Ir<sub>2</sub>CuAl (P4mm) by HSE03 => near-Fermi-level density of states (DOS, window half-width ≈ 0.2 eV) 0.576 states/eV per atom, mean carrier speed at the Fermi energy 4.234 10⁵ m/s
AgZr<sub>3</sub> (P-6m2) by GGA-PBEsol => near-Fermi-level density of states (DOS, window half-width ≈ 0.2 eV) 1.053 states/eV per atom, mean carrier speed at the Fermi energy 3.288 10⁵ m/s, Drude ħω_p (rms average over x, y and z) 4.411 eV, Drude ħω_p (ab-plane component) 4.158 eV, bare c-axis plasma frequency ω<sub>p</sub>,c 4.879 eV, directionally averaged resistivity–mean free path product 10.97 10⁻¹⁶ Ω m²